Q: What does HSE06-D3(BJ)//r2SCAN+rVV10 give for the reaction Ru(acac)(CO)2* + H2 → RuH(CO)2* + Hacac on amorphous Si3N4 with 4.3 NH2 and 4.3 NH per nm², carrying the product of N-H* + Ru(acac)2(CO)2 → N-Ru(acac)(CO)2* + Hacac (cell footprint 2.33 nm²) (remark: not checked against measurements; its edge-sharing tetrahedra may be unusually reactive; one patch of a glass that a learned potential made; the precursor's own reaction is doubtful; the slab has a lower form)?
A: The activation barrier (from the adsorbed state) is 1.02 eV, the transition-state energy (relative to the separated reactants) is 0.58 eV, the reaction energy (from the separated reactants to the adsorbed products) is -0.21 eV, the reaction energy (from the separated reactants to the separated products) is 0.01 eV and the desorption energy of the gaseous product is 0.22 eV.

Task: estimate the optB88-vdW//r2SCAN+rVV10 result for the reaction MoCl5 → MoCl4* + Cl* at a full inhibitor layer of CF3C2H4SH (bound by CF3C2H4SH → C3H4SF3* + ½ H2; 5.6 per nm²), less one molecule per cell, on bare TiN(100) slab (cell footprint 1.78 nm²) (remark: not checked against measurements; its electronic state is in doubt).
Answer: activation barrier (from the adsorbed state) 1.38 eV

Task: estimate the r2SCAN+rVV10 result for the reaction C5H9O2* + H2O → tBuCOOH + OH* at a full inhibitor layer of pivalic acid (bound by tBuCOOH + OH* → C5H9O2* + H2O; 3.3 per nm²) on a-HfO₂ with an OH site density of 6.7 sites/nm² (cell footprint 1.19 nm²) (remark: this method missed its lab check on layers' densities and losses; a higher saddle may lie on the way; includes a rearrangement of the surface; one patch of a glass that a learned potential made).
Answer: activation barrier (from the adsorbed state) 1.12 eV

Task: estimate the HSE06-D3(BJ)//r2SCAN+rVV10 result for the reaction Mo(PhEt)2 → Mo(PhEt)* + PhEt (Mo(PhEt)2 = bis(ethylbenzene)molybdenum) on a-SiO₂ surface covered with fluorine at 4.1 atoms/nm² (cell footprint 1.45 nm²) (remark: r2SCAN+rVV10 missed its lab check on barriers; a lower path may exist; one patch of a glass that a learned potential made; the products lie above the transition state; the slab has a lower form).
Answer: activation barrier (from the adsorbed state) 2.23 eV